Computed values

## AgAl$_{6}$CoCu$_{2}$ (11$\bar{2}$0) in P3m1, trigonal, 6.2 Å thin film
DFT (PBEsol) results
mean distance to the nearest neighbour: 2.435 Å
distance between the film's outermost nuclei: 4.531 Å
shortest distance between two atoms: 2.324 Å

## C54-Si$_{2}$Ti (010), 12.3 Å thin film
DFT (PBEsol) results
mean distance to the nearest neighbour: 2.504 Å
distance between the film's outermost nuclei: 11.26 Å
shortest distance between two atoms: 2.476 Å